Calculated properties

crystal	space group	functional	remark	result
film of AgMg(110) on Ga-terminated Ti₂GaC(0001) (211 MAX structure)	-	r²SCAN+rVV10	-	work of separation 2.23 J/m2; adhesion energy Wad (capped at twice the metal's surface energy) 2.18 J/m2; contact angle θ 0 degrees; interlayer distance at the interface 2.20 Å
In₃Y on an amorphous SiO₂ substrate	-	r²SCAN with HSE06 band edges	a learned potential made the glass; doubtful	hole barrier height 5.39 eV
orthorhombic Ca₂Si(100) covered by cubic Si(111)	-	r²SCAN+rVV10 with HSE06 band edges	-	valence-band offset (Si minus Ca₂Si) -0.290 eV; conduction-band offset (Si minus Ca₂Si) 0.150 eV
trigonal Ge₂Sb₂Te₅(0001) covered by SiC(110) (F4̄3m), fit 2	-	r²SCAN+rVV10 with HSE06 band edges	-	valence-band offset (SiC minus Ge₂Sb₂Te₅) -1.45 eV; conduction-band offset (SiC minus Ge₂Sb₂Te₅) 0.445 eV
Pm-3m SrTiO3(100) on Pm-3m ScF3(100)	-	r²SCAN+rVV10	-	work of separation 1.73 J/m2; closest atomic contact across the interface 2.11 Å; interfacial dipole -3.85 eV
Sc₅HfN₅	C2/m, No. 12	r2SCAN meta-GGA	-	density 5.71 g/cm³; energy above the convex hull of competing phases 28 meV atom⁻¹; E_coh 6.56 eV atom⁻¹; density of states at the Fermi level 0.28 per eV per atom
hexagonal WSe₂(0001) covered by tetragonal Cu₂ZnGeSe₄(001)	-	r²SCAN+rVV10 with HSE06 band edges	-	valence-band offset (Cu₂ZnGeSe₄ minus WSe₂) 0.350 eV; conduction-band offset (Cu₂ZnGeSe₄ minus WSe₂) -0.270 eV
Fm-3m LiI(111) on R-3c Al2O3(0001)	-	r²SCAN+rVV10 with HSE06 band edges	-	valence-band offset (LiI minus Al₂O₃) 1.64 eV; conduction-band offset (LiI minus Al₂O₃) -1.60 eV
CdSc₂O₄	Pnma, No. 62	r2SCAN meta-GGA	-	bulk elastic modulus 154 GPa
cubic Si(110) covered by cubic Co₃O₄(110)	-	r²SCAN+rVV10 with HSE06 band edges	-	valence-band offset (Co₃O₄ minus Si) -1.95 eV; conduction-band offset (Co₃O₄ minus Si) 0.137 eV
hexagonal Cd(0001)/hexagonal Ti(0001) stack	-	r²SCAN+rVV10	-	work of separation 2.68 J/m2; closest atomic contact across the interface 3.00 Å; work function difference (Cd minus Ti) -0.768 eV
cubic AgBr(100)/trigonal Nd₂O₂S(0001) stack, fit 2	-	r²SCAN+rVV10	-	work of separation 0.558 J/m2; closest atomic contact across the interface 2.37 Å; interfacial dipole 0.708 eV
SiO₂/HfO₂ (amorphous, oxide dipole layer with Nb/Lu = 75/25)	-	r2SCAN meta-GGA	a learned potential made the glass	change in threshold voltage -0.070 V; additional thickness 3.18 Å; ΔE per cation vs. crystalline oxide 0.034 eV
tetragonal TiAl(110)/cubic antiperovskite Ca₃PN(110) stack	-	r²SCAN+rVV10	this method failed a lab check: work of separation	work of separation 0.873 J/m2
cubic CoAl(110)/hexagonal Pt₂Ge(101̄0) stack	-	r²SCAN+rVV10	-	work of separation 3.57 J/m2; closest atomic contact across the interface 2.36 Å; work function difference (CoAl minus Pt₂Ge) -0.108 eV
tetragonal CuGaS₂(101) covered by orthorhombic RuP₂(001)	-	r²SCAN+rVV10 with HSE06 band edges	-	valence-band offset (RuP₂ minus CuGaS₂) 0.514 eV; conduction-band offset (RuP₂ minus CuGaS₂) -0.624 eV
tetragonal Sr₂Nb₅O₉(001)/tetragonal HgI₂(001) stack	-	r²SCAN+rVV10	-	closest atomic contact across the interface 3.21 Å; interfacial dipole -2.23 eV
C2/m CuAl(001) on P4/mmm TiAlN2(001) [rock salt (100)], fit 2	-	r²SCAN+rVV10	-	work of separation 2.16 J/m2; closest atomic contact across the interface 1.97 Å; work function difference (CuAl minus TiAlN₂) 2.83 eV
cubic ScAl₃(100)/L-Mg₂NF(100) stack, fit 3	-	r²SCAN+rVV10	this method failed a lab check: work of separation	work of separation 1.32 J/m2
zinc-blende BN(110)/t-HfO₂(101) stack, fit 3	-	r²SCAN+rVV10	-	work of separation 1.23 J/m2; closest atomic contact across the interface 1.47 Å; interfacial dipole 0.634 eV
ZrSe₂/MoₓW₁₋ₓS₂ (x = 0.75) vdW heterojunction	-	r²SCAN+rVV10 with HSE06 band edges	this method failed a lab check: barrier for holes	valence-band offset (Mo₀.₇₅W₀.₂₅S₂ minus ZrSe₂) -0.172 eV
cubic HoTe(100)/monoclinic Ga₂O₃(100) stack	-	r²SCAN+rVV10	this method failed a lab check: work of separation	work of separation 0.380 J/m2
ZrSe₂/GeS vdW heterojunction	-	HSE06 with r²SCAN's spin-orbit shift	-	calculated band gap Eg of GeS 2.38 eV; calculated band gap Eg of ZrSe₂ 1.08 eV
cubic CaS(100)/cubic SrO(100) stack	-	r²SCAN+rVV10	-	work of separation 0.450 J/m2; closest atomic contact across the interface 2.30 Å; interfacial dipole 0.976 eV